DFT results

Q: What does optPBE-vdW give for zinc-blende beryllium sulfide [F4̄3m] ((111)-plane biaxial strain: -1.5%)?
A: The strain-induced change in total energy is 4.889 meV atom⁻¹ and the mean in-plane stress σ_∥ (positive = tensile) is -3.587 GPa.

Task: estimate the PBEsol result for CCr₃NV [Imm2].
Answer: lowest optical-branch frequency at the BZ center (negative for an imaginary mode) 106.5 cm-1

Q: What does r²SCAN give for Ga3AlBN5 [R3m]?
A: The conduction-band effective mass is 0.26 m_0.

Task: estimate the optPBE-vdW result for ScCuSn [P63mc].
Answer: ΔH_f -0.54 eV per atom

Q: What does HSE06 give for HfTi3P2 [I4mm] (remark: without LO-TO splitting)?
A: The highest optical phonon frequency at Γ is 419 cm-1.

Task: estimate the PET-OMAD-S (machine-learned potential) result for Al₃N₈Sc₅ [Immm] (remark: without LO-TO splitting).
Answer: highest optical phonon frequency at Γ 694 cm-1

Q: What does HSE06 give for GeK₄Se₂SnTe₂ [Pm]?
A: The calculated bandgap energy is 1.33 eV.

Task: estimate the HSE06 result for Ag₂Au₂O₄PbSn [C2] ((001)-plane biaxial strain: -0.5%).
Answer: calculated bandgap energy 1.49 eV

Task: estimate the PBEsol result for GeO₈PbSi₂ [Immm].
Answer: static dielectric constant 25.4

Q: What does PBEsol give for Mo₄NbSi [Amm2] (uniaxially strained by +2% along [001])?
A: The lowest optical-branch frequency at the BZ center (negative for an imaginary mode) is 94.70 cm-1.

Task: estimate the PBEsol result for Cd₃HgS₂SeTe [Cm].
Answer: K_0 51 GPa

Q: What does HSE06 give for In₂OSc₆ [Fm3̄m]?
A: The calculated bandgap energy is 0.00 eV.

Task: estimate the HSE06 result for MoPdTiZr [F4̄3m].
Answer: electronic density of states near the Fermi level (within about 0.2 eV) 0.354 states/eV per atom and Fermi velocity averaged over the Fermi surface 4.690 10⁵ m/s

Task: estimate the HSE06 result for As₂Pb₂STe₄ [R3m].
Answer: calculated minimum direct energy gap 0.220 eV

Task: estimate the PBEsol+D3(BJ) result for CdBeSSe [P3m1].
Answer: ΔH_f -0.64 eV per atom

Q: What does HISS give for Ir₃Pt [P4/mmm]?
A: The average volume per atom is 14.1 Å3/atom.

Q: What does LDA give for CrB-type AlZr [Cmcm] (remark: without LO-TO splitting)?
A: The highest optical phonon frequency at Γ is 396 cm-1.

Task: estimate the PBEsol result for Cl₃K₂Tl [Immm] ((100)-plane biaxial strain: +1.5%).
Answer: strain-induced change in total energy 1.417 meV atom⁻¹ and mean in-plane stress σ_∥ (positive = tensile) 0.480 GPa

Task: estimate the LDA+U result for Mg2Zn3Se5 [R3m].
Answer: conduction-band effective mass 0.12 m_0

Q: What does PBEsol+SOC give for Zr2Rh3Si [R-3m]?
A: The electronic density of states near the Fermi level (within about 0.2 eV) is 0.663 states/eV per atom.

Task: estimate the r²SCAN result for IrInS [Pmn21].
Answer: mass per unit volume 10.15 g/cm³, mean distance to the closest neighbouring atom 2.415 angstrom, cell length a 3.034 angstrom, unit cell dimension b 5.723 angstrom, cell parameter along the c axis 6.387 angstrom and average nearest-neighbor distance at the 6-coordinate In site 2.822 angstrom

Task: estimate the MACE-MPA-0 (machine-learned potential) result for GaSbTeO6 [P312].
Answer: Hill shear modulus 27.55 GPa, aggregate Young's modulus Y (VRH) 72.54 GPa, second-order elastic constant C11 183.9 GPa, second-order elastic constant C12 97.52 GPa, second-order elastic constant C13 31.10 GPa and second-order elastic constant C33 53.04 GPa

Task: estimate the PBEsol result for GaGe₅ [P3̄m1].
Answer: mass per unit volume 6.469 g/cm³, mean distance to the closest neighbouring atom 2.952 angstrom, cell length a 2.962 angstrom, cell parameter along the c axis 14.62 angstrom and average nearest-neighbor distance at the 12-coordinate Ge site 2.973 angstrom

Q: What does r²SCAN give for Br₂HK [I4/mcm]?
A: The conduction-band effective mass is 0.36 m_0.